First-principles data

Formula & Symmetry & System & Functional & Remark & Result \\
\hline
H-terminated Ge(100)-(2×1) (one H per dimer atom) & - & etch step (*Ge)2GeF2 + HF(g) + H2O(g) → (*Ge)GeF3 + *GeH + H2O(g) (HF breaking the Ge-Ge back bond, with H2O as the proton's relay; once the site has reacted with 1 HF), 1.28 nm² cell & transition-state theory on HSE06-D3(BJ)//r2SCAN+rVV10 with a ωB97M-V cluster correction & r2SCAN+rVV10 missed its lab check on barriers; a lower path may exist & log₁₀ of the surface reaction rate constant k (s⁻¹) from the adsorbed state at 25 °C -18.0; log₁₀ of the surface reaction rate constant k (s⁻¹) from the adsorbed state at 250 °C -5.4; log₁₀ of the surface reaction rate constant k (s⁻¹) from the adsorbed state at 600 °C 1.3 \\
α-quartz SiO$_2$ & P3$_2$21 & B$_\text{Si}$–C$_\text{O}$ complex, charge 0, spin 1/2, about C1 symmetry, nucleus: O with 2 Si at 1.61 to 1.62 Å, 2.79 Å from the atom with the most spin & r2SCAN on HSE06 geometries & - & ¹⁷O NQCC -4.47 MHz; spin density integrated over the atom's Voronoi cell 0.017 electrons \\
amorphous InGaZnO$_4$ generated with a cooling rate of 3 K/ps & - & O atom (bonded to 1 In, 1 Ga and 1 Zn at 1.89 to 2.07 Å), defect-free, quenched sample 5 & r²SCAN & such values missed their lab check; a learned potential made the glass & nuclear quadrupole coupling constant C_Q of ¹⁷O 4.60 MHz; electric-field-gradient (EFG) asymmetry η 0.48 \\
CH$_2$CN(ads) → CH$_2$(ads) + CN(ads) on IrSi(011) with Si termination, axes b < a < c & - & - & rev-vdW-DF2 & the barrier may be far too high, as the path may not begin at the reactant's lowest pose & C–C separation in the transition state of the bond undergoing scission 1.86 angstrom; TS imaginary mode frequency with a frozen slab (absolute value) 379 1/cm; net adsorbate charge at the transition state from Bader analysis -1.30 e; zero-point energy correction to the forward activation energy -0.06 eV \\
zinc blende AlP & - & Ni$_\text{Al}$ & r²SCAN & this charge state isn't settled & Q$_{Bader}$(Ni), q = +2 0.35 e \\
pristine Cu(111) & - & reaction [C4H9O3P]H* + Ru(EtCp)2 → [C4H9O3P]Ru(EtCp)* + EtCpH (Ru(EtCp)2 = bis(ethylcyclopentadienyl)ruthenium) at a full inhibitor layer of butylphosphonic acid (bound by BuPO3H2 → PC4H10O3* + ½ H2; 5.4 per nm²), 1.48 nm² cell, gas at 10 Pa & transition-state theory on rev-vdW-DF2//r2SCAN+rVV10 & not checked against measurements; from a constrained structure, not a true saddle; the final products' energy is unknown; with estimated vibrations & log10 of the net rate per site in s⁻¹ at 150 °C, ignoring competing reactions -74.4; log10 of the net rate per site in s⁻¹ at 250 °C, ignoring competing reactions -60.3; log10 of the net rate per site in s⁻¹ at 350 °C, ignoring competing reactions -50.7 \\
a-SiN:H with 20 at.% H (Si$_{44}$N$_{62}$H$_{26}$ model) & - & reaction Si-H + CH3OH → Si-OCH3 + H2 of one molecule with one Si-H bond, lowest found in a search over such bonds & r2SCAN+rVV10 & barely checked against measurements; the glass is a bond-switching model; probably about 0.2 eV too low, to judge by coupled cluster on molecules & energy of the transition state with respect to the separated reactants (free molecule and glass) 0.66 eV \\
orthorhombic nickel silicide (Ni$_2$Si) & Pnma & - & r2SCAN + SOC & not checked against measurements & ballistic conductance per unit area across the (111) plane 0.660 ×10¹⁵ S/m²; mean ballistic G/A, averaged over all planes 0.648 ×10¹⁵ S/m² \\
cubic titanium nitride (TiN) & Fm$\bar{3}$m & F$_\text{i}$, most stable site, F next to 4 Ti and 4 N & r²SCAN & rough, from a coarse k-mesh & defect relaxation volume 12.9 Å3 \\
one Sn atom on freestanding graphene containing a 55-77 Stone-Wales defect & - & - & rev-vdW-DF2 on r2SCAN+rVV10 geometries & not checked against measurements & cross-layer diffusion barrier starting at the landing site 6.50 eV \\
gaseous SiFI & - & name: fluoroiodosilylene & r2SCAN-D4//ωB97X-D3(BJ) & not checked against measurements & vertical EA 1.06 eV; adiabatic electron affinity 1.32 eV; negative-ion vertical detachment energy 1.45 eV \\
orthorhombic platinum silicide (PtSi) & Pnma & P$_\text{i}$ & RPBE + defect scattering theory & not checked against measurements; the crystal distorts easily, so it may depend on the cell; another form has nearly the same energy & Δρ$_0$,avg/c in the dilute limit 48.3 μΩ cm per at.% \\
formation of SiF(OH)$_2$(OS(O)$_2$(OH)) and SiH$_3$(OH) from H$_2$SO$_4$ and SiF(OH)$_2$(OSiH$_3$) in water & - & undissociated molecules at 1 mol/L in pure water, no explicit solvent & DLPNO-CCSD(T)/CBS//B3LYP-D4 plus ωB97M-V/SMD solvation & checked against only a few measurements & Gibbs free energy change for the reaction at 25 °C 30.2 kJ mol⁻¹ \\
aqueous oxidation of the Si-H bond of Si(SiH3)(CH3)(OH)-H (a cluster model of silicon with carbon) by H2O2 & - & 3 further explicit waters, etchant at 1 mol/L, an alternative to the lowest path found, one-step oxidation & ωB97M-V/SMD//B3LYP-D4 & this method missed its lab check; probably too high, as this functional overestimates saddles with a long O-O bond & ΔG‡ at 25 °C (maximum rise in G from the reactants or any prior minimum) 162.4 kJ mol⁻¹ \\
(10$\bar{1}$0) surface of AlN with one NH$_2$ group bonded to each outermost aluminum and one hydrogen atom to each outermost nitrogen & - & band of the C-H stretch of CH3 bonded to N (the 3rd highest in wavenumber of 3 such; 2 modes per cell) at the reacting site after the step N-H* + Hf(NEtMe)4 → N-Hf(NEtMe)3* + HNEtMe, 0.9 nm² cell & rev-vdW-DF2 & the product may have lower forms & intensity-weighted centroid of the harmonic frequencies 2800 1/cm \\
amorphous 3:2:1 indium-gallium-zinc oxide & - & O atom (of a hydroxyl; neighbours Ga at 1.90 Å (which has 4 O), In at 2.21 Å (6 O); H at 0.976 Å; 0.98 Å from the defect) at interstitial H (charge +1; as a hydroxyl; nearest metals Ga at 2.4 Å, Ga at 2.7 Å, In at 2.8 Å, Ga at 3.1 Å and Ga at 3.4 Å) & LAK on r2SCAN geometries & such values missed their lab check; a learned potential made the glass & nuclear quadrupole coupling constant C_Q of ¹⁷O 6.81 MHz; electric-field-gradient (EFG) asymmetry η 0.82 \\
rock-salt MgO with 4 Be for Mg in 16 formula units & - & one quasi-random cell, (111) film at 0% biaxial strain, space group P1, pseudocubic axes a ≤ b ≤ c & PBEsol on r2SCAN+rVV10 geometries & not checked against measurements; for one orientation of the dopants & average beryllium Born charge along a 1.85 e; average Born effective charge of Be along the b axis 1.87 e; ⟨Z*$_{cc}$⟩ of Be 1.82 e; average magnesium Born charge along a 1.97 e; average Born effective charge of Mg along the b axis 1.98 e; ⟨Z*$_{cc}$⟩ of Mg 1.98 e \\
amorphous Ga-Zn oxide (Ga:Zn = 1:1) & - & Ga atom (bonded to 4 O at 1.79 to 1.92 Å), defect-free, quenched sample 1 & HSE06 on r2SCAN geometries & such values missed their lab check; a learned potential made the glass & nuclear quadrupole coupling constant C_Q of ⁷¹Ga 24.5 MHz \\
Gd-doped antipolar orthorhombic Pbca ZrO$_2$ with 6.25% Gd on the cation sites and 1.56% charge-compensating O vacancies on the O sites & - & clamped to the polar phase's (111) plane at 0% biaxial strain, in its own lowest orientation, one quasi-random Zr30Gd2O63 cell & r²SCAN & not checked against measurements & energy referenced to the polar Pca21 film -3.7 meV per formula unit \\
the reaction TiCl2* → TiCl* + Cl* on Al-terminated γ-TiAl(110) & - & - & optB88-vdW//rev-vdW-DF2 & this method puts whole depositions too far uphill & reaction energy relative to isolated adsorbed species, without coadsorbate interactions 0.79 eV \\
pristine p(2×2)-reconstructed Si(100) with buckled dimers & - & Cl atom (bonded to Si of the surface; 1.7 Å above the adsorbate-free surface's top heavy atom; one of 2 alike) of reacted InCl3 (split into In (on Si) and 3 × Cl (on Si)), coverage 0.85 per nm² & r2SCAN+rVV10 & other products may be lower & Cl–Si(surf) bond length 2.09 angstrom \\
hydroxylated monoclinic ZrO$_2$ ($\bar{1}$11) facet with 4.5 μ-OH groups per nm² & - & C atom (in C9H24N3Zr; bonded to 2 H, N and C; one of 3 alike) of the adsorbed product of the step O-H* + Zr(NEtMe)4 → O-Zr(NEtMe)3* + HNEtMe, coverage 0.75 per nm² & r2SCAN+rVV10 & the product may have lower forms & r(C-H) 1.10 angstrom; r(C-N) 1.47 angstrom; C–C bond length 1.52 angstrom; height relative to the topmost heavy atom of the surface before adsorption 1.8 angstrom \\
the reaction CH3C(O)CC(CH3)O* → CH3CCC(CH3)O* + O* on Al/Ni-terminated NiAl(110) & - & - & RPBE//rev-vdW-DF2 & not checked against measurements & reaction energy relative to isolated adsorbed species, without coadsorbate interactions 0.07 eV \\
amorphous gallium zinc oxide with an atomic Ga:Zn ratio of 1:2 & - & O atom (bonded to 4 Zn at 1.93 to 2.02 Å), defect-free, quenched sample 2 & LAK on r2SCAN geometries & such values missed their lab check; a learned potential made the glass & nuclear quadrupole coupling constant C_Q of ¹⁷O -2.43 MHz \\
monoclinic HfO$_2$ & - & Os$_\text{Hf}$, net spin 0 μB at charge -2 and 1 μB at charge -3 & r²SCAN & a lower electronic state was found; one charge is never the lowest (negative U); from an extrapolated curve; such values missed their lab check & relaxation energy in charge state -3, from the equilibrium geometry of charge state -2 2.61 eV \\
CHCHCHCHC(a) → CHCCHCHC(a) + H(a) on the Ru(10$\bar{1}$1) facet & - & - & r2SCAN+rVV10//rev-vdW-DF2 & not checked against measurements & reaction energy relative to isolated adsorbed species, without coadsorbate interactions -0.09 eV \\
tetragonal hafnium copper antimonide (Hf$_2$CuSb$_3$) & P$\bar{4}$m2 & r2SCAN structure & HSE & - & ⟨v$_F$⟩ 6.99 ×10⁵ m/s \\
gas-phase dissociation RuCp(allyl)(CO)⁻ (rearranged) → RuCp(CO)⁻ + allyl & - & - & ωB97M-V//ωB97X-D3(BJ) & not checked against measurements; the ion is at best metastable & reaction energy for dissociation at 0 K 2.37 eV \\
gas-phase reaction InCl(NH2)2 → InCl(NH2) + NH2 & - & - & a collision-limit estimate on r2SCAN-D4//PBE0-D3(BJ) & not checked against measurements & upper-limit estimate of log10(k$_∞$ / s⁻¹) at T = 200 °C -11.2; upper-limit estimate of log10(k$_∞$ / s⁻¹) at T = 300 °C -6.0; upper-limit estimate of log10(k$_∞$ / s⁻¹) at T = 400 °C -2.4 \\
the gas-phase dissociative electron attachment e⁻ + HfI(NMe2) → HfI + NMe2⁻ & - & - & r2SCAN-D4//ωB97X-D3(BJ) & not checked against measurements & thermochemical reaction threshold ΔE(0 K) 3.74 eV \\
MoBr$_3$ + SiH$_3$Br abstraction channel of the gas-phase MoBr$_4$ + SiH$_3$ reaction & - & - & ωB97X-D3(BJ) & - & reaction entropy ΔS$_r$ (298 K, 1 bar) 13.3 J/(mol K); ZPE correction to ΔH$_{rxn}$ 9.3 kJ mol⁻¹ \\
amorphous hydrogenated silicon carbonitride (a-SiCN:H) containing 21 at.% hydrogen (Si$_{46}$N$_{32}$C$_{26}$H$_{28}$ model) & - & one Ne atom, at one cell's bottleneck, in a ring of 6 Si, 3 C and 3 N atoms, centred 0.69 Å from the nearest atom of the undisturbed glass, closest contact Ne to H 2.15 Å, at the transition state & r2SCAN+rVV10 & the glass is a bond-switching model; bonds of the glass change & harmonic wavenumber ν̃ of the highest-frequency guest mode in a rigid glass matrix 370 1/cm; rigid-host harmonic frequency ω of guest mode 2 (in descending order of frequency) 210 1/cm \\